Relaxed structures from a DFT study of atomic H adsorbed on Rh(211) precovered with 2.2 hfac per nm²

They can include metastable forms and reference structures, such as a clean host or a free molecule. Learned potentials proposed many of the starting structures, and made any amorphous part.

A slab (C20F24H5O8Rh120), relaxed in rev-vdW-DF2 with the first 60 atoms held:
177
Lattice="13.4753 0 0 -2.6951 13.2031 0 0 0 27.5" pbc="T T F"
Rh 6.738 0 6
Rh -0.27 1.32 6
Rh 6.199 2.641 6
Rh -0.808 3.961 6
Rh 5.66 5.281 6
Rh -1.347 6.601 6
Rh 5.121 7.922 6
Rh -1.887 9.242 6
Rh 4.582 10.562 6
Rh -2.426 11.883 6
Rh 2.156 0.44 6.778
Rh 8.624 1.76 6.778
Rh 1.617 3.081 6.778
Rh 8.085 4.401 6.778
Rh 1.078 5.721 6.778
Rh 7.546 7.042 6.778
Rh 0.539 8.362 6.778
Rh 7.007 9.682 6.778
Rh 0 11.002 6.778
Rh 6.468 12.323 6.778
Rh 11.05 0.88 7.556
Rh 4.043 2.2 7.556
Rh 10.511 3.521 7.556
Rh 3.504 4.841 7.556
Rh 9.972 6.161 7.556
Rh 2.965 7.482 7.556
Rh 9.433 8.802 7.556
Rh 2.426 10.122 7.556
Rh 8.894 11.443 7.556
Rh 1.887 12.763 7.556
Rh 0 0 8.334
Rh 6.468 1.32 8.334
Rh -0.539 2.641 8.334
Rh 5.929 3.961 8.334
Rh -1.078 5.281 8.334
Rh 5.39 6.601 8.334
Rh -1.617 7.922 8.334
Rh 4.851 9.242 8.334
Rh -2.156 10.562 8.334
Rh 4.312 11.883 8.334
Rh 8.894 0.44 9.112
Rh 1.887 1.76 9.112
Rh 8.355 3.081 9.112
Rh 1.347 4.401 9.112
Rh 7.816 5.721 9.112
Rh 0.808 7.042 9.112
Rh 7.277 8.362 9.112
Rh 0.27 9.682 9.112
Rh 6.738 11.002 9.112
Rh -0.269 12.323 9.112
Rh 4.312 0.88 9.89
Rh 10.78 2.2 9.89
Rh 3.773 3.521 9.89
Rh 10.241 4.841 9.89
Rh 3.234 6.161 9.89
Rh 9.702 7.482 9.89
Rh 2.695 8.802 9.89
Rh 9.163 10.122 9.89
Rh 2.156 11.443 9.89
Rh 8.624 12.763 9.89
Rh 13.181 1.313 10.648
Rh 12.649 3.96 10.645
Rh 12.113 6.596 10.642
Rh 5.101 7.912 10.647
Rh 11.57 9.237 10.643
Rh 4.557 10.559 10.642
Rh 11.03 11.879 10.649
Rh 6.72 0.007 10.652
Rh 6.181 2.641 10.662
Rh 5.631 5.272 10.671
Rh 2.131 0.437 11.391
Rh 8.603 1.774 11.435
Rh 1.597 3.079 11.399
Rh 8.066 4.39 11.427
Rh 1.061 5.724 11.421
Rh 7.528 7.03 11.394
Rh 0.514 8.35 11.415
Rh 6.981 9.675 11.395
Rh -0.014 10.996 11.384
Rh 6.438 12.323 11.405
Rh 11.049 0.861 12.231
Rh 4.05 2.205 12.228
Rh 10.512 3.499 12.21
Rh 9.982 6.17 12.214
Rh 2.966 7.472 12.194
Rh 9.436 8.801 12.179
Rh 2.432 10.129 12.212
Rh 8.896 11.437 12.204
Rh 1.889 12.771 12.18
Rh 3.502 4.83 12.269
Rh 6.482 1.327 13.026
Rh 12.93 2.636 12.994
Rh -1.061 5.285 12.994
Rh 5.383 6.625 13.044
Rh -1.618 7.931 12.995
Rh 4.864 9.246 13.003
Rh -2.141 10.562 13.006
Rh 4.297 11.883 13.006
Rh -2.687 13.195 13.024
Rh 5.934 3.937 13.052
Rh 8.867 0.413 13.692
Rh 1.836 1.754 13.682
Rh 1.302 4.367 13.687
Rh 7.86 5.763 13.716
Rh 7.251 8.365 13.684
Rh 0.28 9.701 13.679
Rh 6.695 11.003 13.684
Rh -0.306 12.308 13.669
Rh 8.355 3.088 13.82
Rh 0.766 7.05 13.753
H 6.074 5.36 14.193
Rh 10.289 4.843 14.435
Rh 2.713 8.818 14.429
Rh 4.247 0.844 14.491
Rh 10.797 2.159 14.459
Rh 3.677 3.481 14.496
Rh 3.136 6.158 14.534
Rh 9.683 7.497 14.477
Rh 9.123 10.091 14.459
Rh 2.094 11.451 14.457
Rh 8.602 12.721 14.459
O 0.264 7.075 15.818
O 7.96 3.474 16.009
O 10.14 8.186 16.311
C 9.915 9.498 16.334
C 4.859 0.102 16.418
O 10.408 1.984 16.448
C 10.947 3.171 16.419
C 3.413 7.224 16.422
O 3.13 8.515 16.351
O 2.306 11.988 16.364
F 7.209 0.522 16.474
C 3.507 0.687 16.468
O 3.374 3.103 16.546
F -0.429 4.347 16.492
C 10.136 4.403 16.503
C 2.39 6.182 16.531
F 5.739 7.728 16.535
F -1.195 9.782 16.497
C 8.524 9.948 16.522
O 8.38 12.369 16.499
F -0.367 2.165 16.64
C 8.71 4.169 16.715
C 1.01 6.638 16.704
F 11.075 11.596 16.667
H 0.048 13.123 16.653
H 7.86 9.118 16.789
F 5.144 5.647 16.896
C 11.101 10.269 16.938
C 8.044 11.239 16.938
C 12.381 3.252 16.959
C 6.047 0.768 17.117
C 3.177 1.979 17.054
H 10.575 5.211 17.102
H 2.669 5.312 17.136
C 4.774 6.939 17.062
F 5.886 2.103 17.215
F 5.738 10.877 17.311
F 7.951 6.167 17.75
C 8.119 4.84 17.987
C 6.879 11.235 17.958
C 0.446 6.728 18.147
F -0.895 6.741 18.161
F 12.352 3.349 18.308
F 11.084 10.133 18.287
F 6.166 0.276 18.372
F 6.955 4.31 18.356
F 4.731 7.185 18.392
F 1.594 0.987 18.544
C 2.52 1.967 18.454
F 6.699 12.437 18.51
F 1.933 3.139 18.738
F 0.894 7.884 18.688
F 0.879 5.707 18.911
F 7.095 10.332 18.941
F 8.989 4.713 19.016
F 3.474 1.729 19.384

A slab (C20F24H5O8Rh120), relaxed in rev-vdW-DF2 with the first 60 atoms held:
177
Lattice="13.4753 0 0 -2.6951 13.2031 0 0 0 27.5" pbc="T T F"
Rh 6.738 0 6
Rh -0.27 1.32 6
Rh 6.199 2.641 6
Rh -0.808 3.961 6
Rh 5.66 5.281 6
Rh -1.347 6.601 6
Rh 5.121 7.922 6
Rh -1.887 9.242 6
Rh 4.582 10.562 6
Rh -2.426 11.883 6
Rh 2.156 0.44 6.778
Rh 8.624 1.76 6.778
Rh 1.617 3.081 6.778
Rh 8.085 4.401 6.778
Rh 1.078 5.721 6.778
Rh 7.546 7.042 6.778
Rh 0.539 8.362 6.778
Rh 7.007 9.682 6.778
Rh 0 11.002 6.778
Rh 6.468 12.323 6.778
Rh 11.05 0.88 7.556
Rh 4.043 2.2 7.556
Rh 10.511 3.521 7.556
Rh 3.504 4.841 7.556
Rh 9.972 6.161 7.556
Rh 2.965 7.482 7.556
Rh 9.433 8.802 7.556
Rh 2.426 10.122 7.556
Rh 8.894 11.443 7.556
Rh 1.887 12.763 7.556
Rh 0 0 8.334
Rh 6.468 1.32 8.334
Rh -0.539 2.641 8.334
Rh 5.929 3.961 8.334
Rh -1.078 5.281 8.334
Rh 5.39 6.601 8.334
Rh -1.617 7.922 8.334
Rh 4.851 9.242 8.334
Rh -2.156 10.562 8.334
Rh 4.312 11.883 8.334
Rh 8.894 0.44 9.112
Rh 1.887 1.76 9.112
Rh 8.355 3.081 9.112
Rh 1.347 4.401 9.112
Rh 7.816 5.721 9.112
Rh 0.808 7.042 9.112
Rh 7.277 8.362 9.112
Rh 0.27 9.682 9.112
Rh 6.738 11.002 9.112
Rh -0.269 12.323 9.112
Rh 4.312 0.88 9.89
Rh 10.78 2.2 9.89
Rh 3.773 3.521 9.89
Rh 10.241 4.841 9.89
Rh 3.234 6.161 9.89
Rh 9.702 7.482 9.89
Rh 2.695 8.802 9.89
Rh 9.163 10.122 9.89
Rh 2.156 11.443 9.89
Rh 8.624 12.763 9.89
Rh 13.188 1.318 10.648
Rh 12.645 3.956 10.648
Rh 11.568 9.234 10.65
Rh 4.558 10.554 10.648
Rh 11.032 11.879 10.639
Rh 4.017 13.197 10.643
Rh 6.179 2.644 10.65
Rh 5.643 5.281 10.658
Rh 12.11 6.601 10.652
Rh 5.093 7.909 10.663
Rh 2.143 0.436 11.384
Rh 8.594 1.762 11.403
Rh 1.594 3.082 11.394
Rh 8.068 4.408 11.426
Rh 1.063 5.725 11.403
Rh 7.53 7.025 11.429
Rh 0.526 8.362 11.416
Rh 6.984 9.666 11.396
Rh -0.024 10.991 11.414
Rh 6.439 12.316 11.394
Rh 11.051 0.876 12.199
Rh 4.044 2.208 12.181
Rh 10.515 3.503 12.226
Rh 3.509 4.846 12.227
Rh 9.978 6.142 12.216
Rh 9.442 8.803 12.226
Rh 2.416 10.111 12.204
Rh 8.897 11.441 12.175
Rh 1.891 12.77 12.217
Rh 2.971 7.477 12.275
Rh 0.017 0.005 13.001
Rh 6.456 1.316 13.005
Rh -0.528 2.636 13.024
Rh 5.941 3.963 13.014
Rh -1.075 5.281 12.996
Rh 5.4 6.592 13.019
Rh -1.607 7.919 13.008
Rh 4.865 9.24 13.035
Rh 11.315 10.576 12.983
Rh 4.317 11.882 13.011
Rh 8.848 0.434 13.684
Rh 1.853 1.75 13.672
Rh 8.333 3.051 13.687
Rh 1.304 4.402 13.687
Rh 0.78 7.019 13.694
Rh 7.296 8.403 13.693
Rh 0.213 9.692 13.74
Rh 6.713 11.001 13.678
Rh -0.264 12.346 13.679
Rh 7.799 5.718 13.782
Rh 2.155 11.457 14.439
Rh 8.593 12.734 14.443
Rh 4.254 0.895 14.462
Rh 10.757 2.146 14.457
Rh 3.718 3.494 14.489
Rh 10.301 4.797 14.464
Rh 3.173 6.13 14.496
Rh 9.659 7.475 14.502
Rh 9.169 10.15 14.464
Rh 2.601 8.804 14.616
H 4.38 8.953 14.654
O 7.688 5.892 15.823
O -0.434 9.665 15.759
F 6.584 8.383 16.25
O 9.783 10.908 16.227
C 8.427 6.875 16.294
C 9.475 12.197 16.291
O 4.54 1.472 16.35
C 4.397 2.789 16.403
F 6.752 3.162 16.421
O 2.356 11.138 16.392
O 10.52 1.752 16.488
C 3.045 3.369 16.492
O 10 4.439 16.451
C 10.587 5.601 16.48
O 2.91 5.783 16.549
F -0.745 6.697 16.535
C 1.668 8.783 16.54
C 2.659 9.86 16.55
C 8.061 12.547 16.527
F -1.65 12.574 16.495
F -0.224 1.145 16.604
F -0.758 4.51 16.633
C 9.839 6.846 16.568
H 2.289 2.604 16.711
C 0.279 9.212 16.664
H 7.457 11.677 16.808
C 10.205 0.609 16.913
C 10.62 13.029 16.901
C 12.033 5.613 16.99
F 4.938 10.384 17.015
F 7.872 0.298 17.141
C 5.605 3.467 17.061
C 2.739 4.667 17.079
F 5.472 4.809 17.102
H 10.269 7.678 17.131
C 7.577 7.897 17.053
H 1.937 7.916 17.153
F 8.273 8.95 17.525
C 3.88 9.671 17.457
F 4.24 8.376 17.57
C 8.987 0.571 17.871
F 6.979 7.294 18.1
F -1.67 9.199 18.067
C -0.329 9.293 18.09
F 5.722 3.028 18.336
F 12.035 5.682 18.342
F 10.579 12.918 18.252
F 8.814 1.742 18.49
C 2.155 4.677 18.511
F 0.005 10.495 18.609
F 1.258 3.681 18.676
F 3.578 10.12 18.699
F 1.556 5.845 18.794
F 6.423 12.804 18.802
F 0.157 8.332 18.895
F 3.161 4.487 19.395

A slab (C20F24H4O8Rh120), relaxed in rev-vdW-DF2 with the first 60 atoms held:
176
Lattice="13.4753 0 0 -2.6951 13.2031 0 0 0 27.5" pbc="T T F"
Rh 6.738 0 6
Rh -0.27 1.32 6
Rh 6.199 2.641 6
Rh -0.808 3.961 6
Rh 5.66 5.281 6
Rh -1.347 6.601 6
Rh 5.121 7.922 6
Rh -1.887 9.242 6
Rh 4.582 10.562 6
Rh -2.426 11.883 6
Rh 2.156 0.44 6.778
Rh 8.624 1.76 6.778
Rh 1.617 3.081 6.778
Rh 8.085 4.401 6.778
Rh 1.078 5.721 6.778
Rh 7.546 7.042 6.778
Rh 0.539 8.362 6.778
Rh 7.007 9.682 6.778
Rh 0 11.002 6.778
Rh 6.468 12.323 6.778
Rh 11.05 0.88 7.556
Rh 4.043 2.2 7.556
Rh 10.511 3.521 7.556
Rh 3.504 4.841 7.556
Rh 9.972 6.161 7.556
Rh 2.965 7.482 7.556
Rh 9.433 8.802 7.556
Rh 2.426 10.122 7.556
Rh 8.894 11.443 7.556
Rh 1.887 12.763 7.556
Rh 0 0 8.334
Rh 6.468 1.32 8.334
Rh -0.539 2.641 8.334
Rh 5.929 3.961 8.334
Rh -1.078 5.281 8.334
Rh 5.39 6.601 8.334
Rh -1.617 7.922 8.334
Rh 4.851 9.242 8.334
Rh -2.156 10.562 8.334
Rh 4.312 11.883 8.334
Rh 8.894 0.44 9.112
Rh 1.887 1.76 9.112
Rh 8.355 3.081 9.112
Rh 1.347 4.401 9.112
Rh 7.816 5.721 9.112
Rh 0.808 7.042 9.112
Rh 7.277 8.362 9.112
Rh 0.27 9.682 9.112
Rh 6.738 11.002 9.112
Rh -0.269 12.323 9.112
Rh 4.312 0.88 9.89
Rh 10.78 2.2 9.89
Rh 3.773 3.521 9.89
Rh 10.241 4.841 9.89
Rh 3.234 6.161 9.89
Rh 9.702 7.482 9.89
Rh 2.695 8.802 9.89
Rh 9.163 10.122 9.89
Rh 2.156 11.443 9.89
Rh 8.624 12.763 9.89
Rh 13.188 1.317 10.647
Rh 6.179 2.645 10.65
Rh 12.645 3.955 10.647
Rh 11.033 11.879 10.639
Rh 4.018 13.198 10.643
Rh 5.643 5.281 10.66
Rh 12.11 6.602 10.651
Rh 5.094 7.913 10.669
Rh 11.569 9.233 10.65
Rh 4.561 10.553 10.65
Rh 2.144 0.435 11.384
Rh 8.594 1.763 11.403
Rh 1.594 3.082 11.393
Rh 8.068 4.409 11.428
Rh 1.062 5.723 11.4
Rh 7.53 7.024 11.432
Rh 0.527 8.362 11.414
Rh 6.99 9.666 11.391
Rh -0.023 10.991 11.414
Rh 6.44 12.317 11.394
Rh 11.052 0.875 12.2
Rh 4.044 2.209 12.181
Rh 10.515 3.501 12.225
Rh 3.509 4.849 12.229
Rh 9.977 6.141 12.215
Rh 9.445 8.804 12.225
Rh 2.418 10.111 12.202
Rh 8.897 11.44 12.174
Rh 1.891 12.771 12.215
Rh 2.974 7.482 12.279
Rh 0.015 0.003 13.002
Rh 6.455 1.319 13.005
Rh -0.53 2.635 13.022
Rh 5.941 3.965 13.014
Rh -1.075 5.28 12.994
Rh 5.395 6.604 13.026
Rh -1.608 7.919 13.009
Rh 4.852 9.246 13.025
Rh -2.155 10.572 12.987
Rh 4.318 11.881 13.008
Rh 8.847 0.433 13.682
Rh 1.852 1.752 13.673
Rh 8.332 3.051 13.688
Rh 1.303 4.398 13.686
Rh 0.776 7.013 13.689
Rh 7.282 8.405 13.691
Rh 0.219 9.691 13.744
Rh 6.705 10.994 13.675
Rh -0.264 12.348 13.678
Rh 7.798 5.722 13.785
Rh 2.17 11.454 14.428
Rh 8.588 12.729 14.442
Rh 4.253 0.897 14.462
Rh 10.754 2.143 14.458
Rh 3.72 3.498 14.488
Rh 10.302 4.797 14.462
Rh 3.169 6.138 14.494
Rh 9.66 7.476 14.498
Rh 9.165 10.149 14.459
Rh 2.593 8.807 14.572
O 7.705 5.901 15.828
O -0.402 9.645 15.771
O 9.782 10.902 16.224
O 4.548 1.474 16.348
C 8.46 6.875 16.296
F 6.667 8.443 16.259
C 9.474 12.19 16.288
C 4.406 2.791 16.401
F 6.763 3.161 16.41
O 10.01 4.427 16.448
O 2.343 11.16 16.384
O 10.521 1.744 16.489
C 3.056 3.373 16.494
C 10.61 5.582 16.473
O 2.921 5.787 16.549
F -0.712 6.662 16.525
C 1.722 8.788 16.523
C 2.686 9.889 16.508
C 8.061 12.539 16.528
F -1.65 12.563 16.493
F -0.22 1.137 16.594
F -0.742 4.474 16.617
C 9.873 6.833 16.56
H 2.299 2.609 16.716
C 0.326 9.194 16.664
F 4.983 10.425 16.826
H 7.457 11.669 16.81
C 10.203 0.601 16.912
C 10.62 13.022 16.896
C 12.058 5.581 16.979
F 7.864 0.329 17.126
C 5.618 3.468 17.054
C 2.756 4.671 17.082
F 5.487 4.81 17.094
H 10.314 7.663 17.118
H 2.017 7.927 17.133
C 7.629 7.902 17.067
C 3.956 9.714 17.344
F 4.32 8.419 17.447
F 8.348 8.92 17.578
C 8.982 0.566 17.864
F 6.992 7.294 18.088
F -1.611 9.166 18.081
C -0.27 9.254 18.096
F 10.579 12.917 18.248
F 5.74 3.029 18.329
F 12.066 5.646 18.331
F 8.829 1.728 18.507
C 2.184 4.68 18.52
F 3.736 10.176 18.598
F 0.073 10.447 18.63
F 1.272 3.698 18.683
F 1.608 5.855 18.817
F 6.395 12.778 18.777
F 0.218 8.28 18.884
F 3.193 4.465 19.394
